RuNiGaMg (Pmmm) by optB86b-vdW => density of states within about 0.2 eV of the Fermi level 0.453 states/eV per atom, mean Fermi velocity 4.432 10⁵ m/s, Drude plasma energy (mean over directions) 4.746 eV, resistivity times mean free path, ρλ (mean over directions) 12.80 10⁻¹⁶ Ω m²
RbAsTe2 (R3m) by AK13 => electron effective mass 0.23 m_e
Ti<sub>2</sub>NbSi<sub>2</sub> (P4/mbm), +3% uniaxial deformation along [110] by PET-OMat-S (machine-learned potential) => energy relative to the unstrained cell 10.28 meV/atom, uniaxial stress, positive in tension 7.021 GPa
TaSb<sub>2</sub>N<sub>3</sub> (P4/mmm) by MACE-MPA-0 (machine-learned potential) => shear modulus (Hill average) 40.82 GPa, Young's modulus (Hill average) 108.4 GPa, elastic constant C11 320.6 GPa, elastic constant C12 171.9 GPa, elastic constant C13 38.56 GPa, elastic constant C33 81.69 GPa
Ge2SeTe (R-3m) by DFT (LDA) => volume 23.2 Å³/atom
Ag<sub>3</sub>NbS<sub>3</sub>Se (R3m) by r²SCANh+SOC => volume 28.4 Å³/atom
HfZrN<sub>2</sub>Se (C2/m) by hybrid DFT (HSE06) => formation energy -1.78 eV/atom
MoPAs (Cmc2<sub>1</sub>), -0.75% biaxial strain parallel to (001) by DFT (r2SCAN) => lowest optical phonon at the zone centre (negative if imaginary) 148.5 cm⁻¹